Calculated properties

According to r2SCAN meta-GGA, CaNi2RhGa4 (space group R-3m) has a Ni quadrupolar coupling constant C<sub>Q</sub> (absolute value) of 2.88 MHz, a highest-frequency Ni NQR line of 1.44 MHz, a principal component of the electric field gradient at the rhodium site of -1.60 ×10²¹ V/m² and an EFG asymmetry parameter η at the Rh site of 0.00.